First-principles data

When the (110) Ge4C surface (space group C2/m, monoclinic) (10.8 Å thick film) is calculated with PBEsol, the surface energy per unit area is 0.95 J/m².

When the (110) surface of alpha-NaVO3 (space group C2/c) (13.8 Å film) is calculated with HSE06, the surface energy per unit area is 0.28 J/m².

We ran PBEsol on the (101) Al2Co3Mo surface (space group P4/mmm, tetragonal) (10.5 Å thick film) and found that its surface energy per unit area is 3.07 J/m².

When the (001) AuPt5Ca6 surface (space group Immm, orthorhombic) (22.0 Å thick film) is calculated with PBEsol, the surface energy per unit area is 0.88 J/m².

When the (10-10) Ni5Si surface (space group P-62m, hexagonal) (14.7 Å thick film) is calculated with r2SCAN, the surface energy per unit area is 2.62 J/m².

When the (111) Rh6Hf2C surface (space group Fm-3m, cubic) (18.3 Å thick film) is calculated with r2SCAN+rVV10+SOC (remark: doubtful: it includes the strain energy of another functional's geometry), the surface energy per unit area is 2.81 J/m².

We ran AM05 on the (11-20) AuCaP surface (space group P6_3/mmc, hexagonal) (6.3 Å thick film) (remark: doubtful: it includes the strain energy of another functional's geometry) and found that its surface energy per unit area is 1.09 J/m².

We ran HSEsol on the (010) α-RuP4 surface (space group P2_1/c, monoclinic) (7.0 Å thick film) (remark: doubtful: it includes the strain energy of another functional's geometry) and found that its surface energy per unit area is 2.21 J/m².

We ran PET-OMat-S (machine-learned potential) on the (100) Mn2LaSiN surface (space group Cmcm, orthorhombic) (3.8 Å thick film) (remark: not the ground state) and found that its surface energy per unit area is 1.46 J/m².

When the (010) VMoW2O8 surface (space group Cmm2, orthorhombic) (10.2 Å thick film) is calculated with PBEsol (remark: doubtful), the surface energy per unit area is 1.49 J/m².

We ran HSE06 on the (110) Pd2Ti3Hf surface (space group P4mm, tetragonal) (8.8 Å thick film) (remark: doubtful: it includes the strain energy of another functional's geometry) and found that its surface energy per unit area is 2.04 J/m².

We ran r2SCAN+rVV10 on the (0001) surface of Pd2Se3 (space group R-3c) (10.9 Å film) (remark: doubtful: it includes the strain energy of another functional's geometry) and found that its surface energy per unit area is 0.32 J/m².

When the (100) Al3V5 surface (space group I-4m2, tetragonal) (5.5 Å thick film) is calculated with r2SCAN, the surface energy per unit area is 2.43 J/m².

When the (10-10) Co3IrNb2 surface (space group P6_3/mmc, hexagonal) (12.3 Å thick film) is calculated with r2SCAN, the surface energy per unit area is 2.68 J/m².

We ran vdW-DF on the (101) Cu2PdHf2 surface (space group P4/mbm, tetragonal) (12.3 Å thick film) (remark: doubtful: it includes the strain energy of another functional's geometry) and found that its surface energy per unit area is 1.78 J/m².

We ran r2SCAN on the (110) Ga2Ti3Hf surface (space group Pmc2_1, orthorhombic) (9.5 Å thick film) and found that its surface energy per unit area is 2.05 J/m².

When the (100) surface of MnCoZn2 (space group I4/mmm) (7.3 Å film) is calculated with LDA (remark: doubtful: it includes the strain energy of another functional's geometry), the surface energy per unit area is 2.51 J/m².

We ran HSE06 on the (100) surface of MnGa3 (space group P42/mnm) (6.2 Å film) (remark: doubtful: it includes the strain energy of another functional's geometry) and found that its surface energy per unit area is 0.94 J/m².

When the (100) CuSrO2 surface (space group Cmcm, orthorhombic) (3.6 Å thick film) is calculated with PBEsol, the surface energy per unit area is 0.77 J/m².

When the (010) FeMnGe surface (space group Pmmn, orthorhombic) (7.5 Å thick film) is calculated with LDA (remark: doubtful: it includes the strain energy of another functional's geometry), the surface energy per unit area is 2.54 J/m².

When the (110) ZnLiRbO2 surface (space group C2/m, monoclinic) (12.7 Å thick film) is calculated with BEEF-vdW (remark: doubtful: it includes the strain energy of another functional's geometry), the surface energy per unit area is 0.76 J/m².

We ran PBEsol on the (100) surface of MgSnFeF6 (space group C2) (5.3 Å film) and found that its surface energy per unit area is 0.34 J/m².

We ran PET-OMat-S (machine-learned potential) on the (010) Ni5Ru surface (space group Pmmn, orthorhombic) (11.2 Å thick film) and found that its surface energy per unit area is 2.23 J/m².

We ran HSE06 on the (001) Zr2N surface (space group I4_1/amd, tetragonal) (7.1 Å thick film) (remark: doubtful: it includes the strain energy of another functional's geometry) and found that its surface energy per unit area is 1.85 J/m².